{"compound": "InGaZnO4 quenched into the amorphous state at 3 K ps⁻¹", "system": "O atom (bonded to 1 In and 2 Ga; 2.52 Å from the defect) at an O vacancy holding two H (charge +2; as one H on metal and a hydroxyl; the missing O was bonded to 2 In and 1 Ga; nearest metals Ga at 1.9 Å, In at 2.0 Å, In at 2.3 Å, Ga at 3.3 Å and Zn at 3.6 Å)", "method": "r2SCAN", "remark": "not checked against measurements; a learned potential made the glass; without the cell's charged background, about 0.2 eV higher per unit of positive charge; with the core hole its sign may differ", "O 1s BE shift (initial state only) vs. mean O BE of the defect-free film [eV]": -0.41, "O 1s BE shift (initial state only, same atom, defective minus pristine) [eV]": 0.04}